First-principles data

Crystal	System	Functional	Remark	Result
initially bare amorphous HfO2, with O replaced by 2 Cl at 2.5 per nm²	recoil ejection of HfCl from the surface, kick along the outward surface normal applied to HfCl as a unit, bridging ligands included, 3 Hf-O, 3 Hf-Cl and 1 Cl-Hf surface bonds, Hf 3.63 Å beneath the topmost atom, 1.19 nm² supercell, T = 0 K	r2SCAN molecular dynamics	not checked against measurements; may be off, as the trajectory didn't conserve energy well; a learned potential made the glass	outward kinetic energy left to the HfCl4 once it has escaped (estimated after a recoil of 19.79 eV) 2.14 eV
aqueous cleavage of the Si-O bond of SiF-O at a corner of the prism Si6O9, on the edge between its two triangles, whose other corners bear H (a cluster model of SiO2) by HF	3 additional explicit waters, etchant concentration 1 mol/L, associative mechanism, alternative to the lowest-energy path located	r2SCAN-D4/SMD//B3LYP-D4	this method missed its lab check	Gibbs energy barrier at 25 °C (largest rise from the reactants or any minimum reached first) 53.9 kJ/mol
gaseous MoO2(NMe2)2	name: bis(dimethylamido)dioxomolybdenum	G0W0@ωB97X-D3(BJ)//ωB97X-D3(BJ)	not checked against measurements	binding energy of occupied level 13 (counted from the highest, with levels of like energy grouped) 14.3 eV; binding energy of occupied level 14 (counted from the highest, with levels of like energy grouped) 15.7 eV; binding energy of occupied level 15 (counted from the highest, with levels of like energy grouped) 15.9 eV; binding energy of occupied level 16 (counted from the highest, with levels of like energy grouped) 16.3 eV; binding energy of occupied level 17 (counted from the highest, with levels of like energy grouped) 20.4 eV; binding energy of occupied level 18 (counted from the highest, with levels of like energy grouped) 23.3 eV
amorphous SiO2 with 4.1 OH groups/nm²	C atom (in a molecule with no bond to the surface; bonded to 3 H and Si; one of 3 alike) of intact adsorbed SiMe3(OEt), coverage 0.69 × 10¹⁴ cm⁻²	r2SCAN ΔSCF on r2SCAN+rVV10 geometries	not checked against measurements; one small patch, and a learned potential made the glass; the surface is metastable, as it has a lower form	core-level C 1s binding-energy shift (relative to C bonded to 3 H and Si in gaseous SiMe3(OEt)) -0.30 eV